Simulation summary

Calculations on CsKAcBiTe4 [P2/m] with hybrid DFT (HSE06) yield an orientationally averaged effective hole mass (harmonic average) of 0.545 m_0 and a ΔH_mix relative to K2AcBiTe4 (P2/m) and Cs2AcBiTe4 (P2/m) of 22.49 meV per atom.
Calculations on Y3Al3In2N8 [P2/m] with optB88-vdW yield an orientationally averaged effective hole mass (harmonic average) of 0.673 m_0.
Calculations on Zr3TiS4Se4 [Cm] with r2SCAN+D3(BJ)-ATM yield an orientationally averaged effective hole mass (harmonic average) of 0.291 m_0.
With PBEsol+D3(BJ), we obtain for InGaSe3 [C2/m] an orientationally averaged effective hole mass (harmonic average) of 0.814 m_0.
With DFT (LDA), we obtain for KNa2P [Fm-3m] an orientationally averaged effective hole mass (harmonic average) of 0.257 m_0.
With DFT (r2SCAN), we obtain for Ca4MoW2SeO16 [P2] an orientationally averaged effective hole mass (harmonic average) of 2.503 m_0 and a ΔH_mix relative to Ca2MoWO8 (P2/c) and Ca2WSeO8 (P2/c) of -0.740 meV per atom.
With optB86b-vdW+U+SOC, we obtain for RbCrSe2 [P-3m1] an orientationally averaged effective hole mass (harmonic average) of 0.484 m_0, a largest local spin magnetic moment μ_spin of 3.259 μ_B and a maximum absolute local orbital moment of 0.003 μ_B.
With DFT (r2SCAN), we obtain for Cd3Zn2Se2Te3 [Imm2] an orientationally averaged effective hole mass (harmonic average) of 0.239 m_0.